Simulation summary

formula & space group & system & method & remark & result & expt. \\
\hline
Fe$_{5}$NiO$_{8}$ & C2/m & - & r2SCAN+U & - & nickel site moment 1.66 μB & - \\
SnAu$_{2}$Mg$_{2}$ & P4/mbm & - & r2SCAN & - & EFG tensor eigenvalue V$_{zz}$ for Mg 1.61 ×10²¹ V/m²; magnesium electric field gradient (EFG) asymmetry parameter 0.38; magnitude of C$_{Q}$(Mg) 7.75 MHz; highest ν$_{NQR}$(Mg) 2.26 MHz & - \\
BeCdS$_{2}$ & Pmc2$_{1}$ & - & r2SCAN & - & CBM effective mass 0.28 m0 & - \\
Tl4Cd3F10 & I4/mmm & - & r2SCAN+SOC & - & hole-band spin splitting 0.00 meV; coefficient α of the SOC-induced valence-band spin splitting 0.00 eV Å; energy separation of the spin-split conduction bands 0.00 meV; spin-splitting parameter α of the conduction band 0.00 eV Å & - \\
InYCa$_{2}$O & P4/mmm & - & r2SCAN & - & plasma frequency 0.89 eV; rms Fermi velocity ⟨v_F²⟩^(1/2) 3.04 ×10⁵ m/s; figure of merit ρ$_{0λ}$ 213 ×10⁻¹⁶ Ω m²; lowest free-carrier plasma energy 0.54 eV; largest principal value of ω$_{p}$ 1.02 eV; ρλ product along the best axis 165 ×10⁻¹⁶ Ω m² & - \\
wurtzite ZnSe & P6$_{3}$mc & - & r2SCAN shifted to the HSE06 gap & - & n(E ⊥ c) at 589 nm 2.60; real part of the refractive index for E ∥ c at 589 nm 2.62 & ZnSe (F-43m): refractive index 2.62 (average index); ZnSe (cubic, F-43m): refractive index 2.6 (single crystal, at 633 nm) \\
Tb$_{2}$CaTe$_{4}$ & P2/m & - & HSE06 & 4f levels left out & calculated direct gap E$_{g}$^dir 1.14 eV; calculated energy gap including spin-orbit interaction 0.84 eV; calculated minimum vertical band gap in the presence of SOC 0.84 eV & - \\
Ca$_{2}$TlNaF$_{8}$ & Pmmm & - & r2SCAN & - & CBM effective mass 1.00 m0 & - \\
Y6Bi3Sb2Te & C2/m & - & r2SCAN+rVV10 & - & average QTAIM atomic volume of Y 17.2 Å3; average QTAIM atomic volume of Bi 44.0 Å3; average QTAIM atomic volume of Sb 43.1 Å3; average QTAIM atomic volume of Te 42.0 Å3 & - \\
AlScSi & Pnma & - & r2SCAN & - & volume 17.0 A^3/atom & - \\
Ag5In6 & C2/m & - & r2SCAN & - & plasma frequency 6.39 eV; rms Fermi velocity ⟨v_F²⟩^(1/2) 9.99 ×10⁵ m/s; figure of merit ρ$_{0λ}$ 12.8 ×10⁻¹⁶ Ω m²; lowest free-carrier plasma energy 5.94 eV; largest principal value of ω$_{p}$ 6.76 eV; ρλ product along the best axis 11.9 ×10⁻¹⁶ Ω m² & - \\
CeTl$_{3}$Br$_{7}$ & Cm & - & r2SCAN+rVV10 & - & ΔE$_{hull}$ 62 meV/atom; energy of cohesion 3.28 eV atom⁻¹; crystal density 5.71 g/cm^3; formation enthalpy with spin-orbit coupling -1.254 eV atom⁻¹ & - \\
SnGa$_{6}$Zn & P4/mmm & 119Sn Mössbauer spectrum & r2SCAN & - & Sn IS vs. CaSnO$_{3}$ or SnO$_{2}$ 2.68 mm/s; electric quadrupole splitting at the tin nucleus -0.33 mm/s; EFG tensor eigenvalue V$_{zz}$ for Sn 4.02 ×10²¹ V/m²; tin electric field gradient (EFG) asymmetry parameter 0.00 & - \\
VCu$_{3}$Ba$_{2}$S$_{6}$ & C2/c & - & r2SCAN & - & elastic constant C$_{44}$ 18.8 GPa; elastic constant C$_{55}$ 16.6 GPa; elastic constant C$_{66}$ 19.5 GPa; elastic constant C$_{15}$ -10.3 GPa; elastic constant C$_{25}$ -5.1 GPa; elastic constant C$_{35}$ -10.7 GPa & - \\
K$_{4}$AtO$_{6}$ & R-3c & - & r2SCAN & - & density of electronic states at ε$_{F}$ 0.55 per eV per atom & - \\
Sc$_{2}$La$_{2}$Si$_{2}$C & I4/mmm & - & r2SCAN & - & enthalpy of formation -0.85 eV atom⁻¹ & - \\